Q: What does PBEsol give for a Mn-on-Fe substitution (site 6 of 6) in tetragonal Co4 Fe6 Ni1 Pd1 (P4mm, #99) (8.33% Mn)?
A: The N(E) within ~0.4 eV of EF is 0.916 states/eV per atom, the spin polarization P close to the Fermi level is -57.14 %, the net spin magnetization integrated over the cell is 48.99 μB and the maximum local spin moment is 2.969 μB.

Q: What does MS0 give for a neutral Te antisite on the In site in a sheet of In1 Sb2 Te4 (28-atom cell)?
A: The N(E) within ~0.4 eV of EF is 0.369 states/eV per atom.

Q: What does GAM give for a C-on-N substitution (site 3 of 6) in monoclinic Al2 In2 N3 Sb1 (Pm, #6) (1 in 12)?
A: The N(E) within ~0.4 eV of EF is 0.092 states/eV per atom.

Q: What does r2SCAN+rVV10 give for an Au-on-Pt substitution (site 1 of 4) in tetragonal Ge1 Pt9 Ti2 (P4/mmm, #123) (1 in 18)?
A: The N(E) within ~0.4 eV of EF is 0.534 states/eV per atom.

Q: What does r2SCAN+SOC give for a neutral La vacancy (13-fold site) in orthorhombic La2 Pt1 Rh1 Zn4 (Amm2, #38) (32-atom cell)?
A: The N(E) within ~0.4 eV of EF is 0.463 states/eV per atom.

Q: What does vdW-DF give for tetragonal Al2 Co4 Nb1 Ti1 (P-4m2, #115)?
A: The N(E) within ~0.4 eV of EF is 0.866 states/eV per atom.

Task: estimate the BEEF-vdW result for a neutral Cu vacancy (site 1 of 4) in monoclinic Cu8 In3 Sn1 (Cm, #8) (36-atom cell).
Answer: N(E) within ~0.4 eV of EF 0.259 states/eV per atom

Q: What does PBEsol give for a Co-on-Pd substitution in monoclinic Ni3 Pd1 Pt1 (C2/m, #12) (1 in 6)?
A: The N(E) within ~0.4 eV of EF is 1.453 states/eV per atom, the spin polarization P close to the Fermi level is -54.76 %, the net spin magnetization integrated over the cell is 17.95 μB and the maximum local spin moment is 1.983 μB.

Task: estimate the r²SCAN result for a Sn-on-Ge substitution in cubic Cu7 Ge1 (Fm-3m, #225) (1 in 4) (remark: doubtful).
Answer: N(E) within ~0.4 eV of EF 0.291 states/eV per atom

Q: What does PBEsol give for an As-on-Se substitution in NaCl-type yttrium monoselenide (1 in 27)?
A: The N(E) within ~0.4 eV of EF is 0.440 states/eV per atom.

Q: What does HSE06 give for an Ir-on-Cu substitution in trigonal Al3 Cu2 (P-3m1, #164) (1 in 12)?
A: The N(E) within ~0.4 eV of EF is 0.219 states/eV per atom.

Q: What does HSE06 give for a Zr-on-Pt substitution in orthorhombic platinum silicide (6.25% Zr)?
A: The N(E) within ~0.4 eV of EF is 0.227 states/eV per atom.

Task: estimate the r2SCAN+SOC result for an I-on-Te substitution (site 3 of 3) in monoclinic Au2 Ga1 Te3 (Cc, #9) (1 in 18).
Answer: N(E) within ~0.4 eV of EF 0.354 states/eV per atom

Task: estimate the HISS result for tetragonal Fe1 Sc1 Zr2 (P4mm, #99).
Answer: N(E) within ~0.4 eV of EF 0.515 states/eV per atom

Q: What does PBEsol give for hexagonal pentatitanium trisilicide?
A: The N(E) within ~0.4 eV of EF is 0.701 states/eV per atom.

Q: What does PBEsol give for monoclinic Au5 Mg2 Pd5 (C2/m, #12)?
A: The N(E) within ~0.4 eV of EF is 0.399 states/eV per atom.

Q: What does HSE06 give for NbRu2Al (Fm-3m)?
A: The N(E) within ~0.4 eV of EF is 0.024 states/eV per atom.

Q: What does r2SCAN+D3(BJ) give for a Bi-on-Ta substitution in trigonal Pt2 Se6 Ta1 (P-3m1, #164) (1 in 4)?
A: The N(E) within ~0.4 eV of EF is 0.190 states/eV per atom.

Task: estimate the LDA result for a neutral C interstitial in Ag5Pb2O6 (P-31m) (26-atom cell).
Answer: N(E) within ~0.4 eV of EF 0.148 states/eV per atom

Task: estimate the HISS result for a Cd-on-Sn substitution in zeta-Cu10Sn3 (P6_3/m, #176) (1 in 6) (remark: doubtful).
Answer: N(E) within ~0.4 eV of EF 0.153 states/eV per atom

Q: What does HSE06 give for Pt substituting for Co in Nb2Fe3Co (R-3m) (1 in 4)?
A: The N(E) within ~0.4 eV of EF is 0.541 states/eV per atom, the spin polarization P close to the Fermi level is 47.24 %, the net spin magnetization integrated over the cell is 43.84 μB and the maximum local spin moment is 3.256 μB.

Q: What does r²SCAN give for Mn substituting for Ti in TiNbGaAl (Pmmm) (1 in 8)?
A: The N(E) within ~0.4 eV of EF is 0.529 states/eV per atom, the spin polarization P close to the Fermi level is 0.61 %, the net spin magnetization integrated over the cell is 3.61 μB and the maximum local spin moment is 3.663 μB.

Q: What does HSE06 give for tetragonal Nb7 Re1 Rh8 (I4/mmm, #139) (middle pair)?
A: The N(E) within ~0.4 eV of EF is 0.585 states/eV per atom.

Task: estimate the r²SCAN result for a neutral Si vacancy (site 2 of 7) in SnSi7C2 (Cm) (30-atom cell).
Answer: N(E) within ~0.4 eV of EF 0.094 states/eV per atom

Q: What does r2SCAN+rVV10 give for a neutral Mn antisite on the Al site (next to 9 Al and 2 Co) in orthorhombic Al12 Co1 Mn1 (Amm2, #38) (42-atom cell) (remark: doubtful)?
A: The N(E) within ~0.4 eV of EF is 0.304 states/eV per atom, the spin polarization P close to the Fermi level is -5.72 %, the net spin magnetization integrated over the cell is 4.288 μB and the maximum local spin moment is 3.669 μB.

Q: What does r2SCAN+SOC give for Mo substituting for Pt in PtAg3 (Pm-3m) (25% Mo)?
A: The N(E) within ~0.4 eV of EF is 0.379 states/eV per atom, the net spin magnetization integrated over the cell is 4.191 μB, the maximum local spin moment is 3.134 μB and the max. abs. orbital moment on a single atom is 0.047 μB.

Q: What does HSE06 give for a Ta-on-W substitution in a sheet of F3 O1 W1 (1 in 4)?
A: The N(E) within ~0.4 eV of EF is 0.284 states/eV per atom.

Q: What does PBEsol give for a S-on-Te substitution (6-fold site) in hexagonal Nb3 Te4 (P6_3/m, #176) (1 in 16)?
A: The N(E) within ~0.4 eV of EF is 0.424 states/eV per atom.

Task: estimate the OFR2 result for Sc5Cu2 (C2/c).
Answer: N(E) within ~0.4 eV of EF 0.985 states/eV per atom

Task: estimate the rMS-RPBEl result for a Hg-on-Cd substitution in tetragonal Cd1 F6 K2 Na1 (I4/m, #87) (1 in 4).
Answer: N(E) within ~0.4 eV of EF 0.529 states/eV per atom

Q: What does SCAN+rVV10 give for tetragonal Au4 Ta1 (I4/mmm, #139)?
A: The N(E) within ~0.4 eV of EF is 0.403 states/eV per atom.

Q: What does PBEsol give for an Al-on-Ga substitution (10-fold site) in orthorhombic Ga3 Sr2 (Fdd2, #43) (1 in 18)?
A: The N(E) within ~0.4 eV of EF is 0.536 states/eV per atom.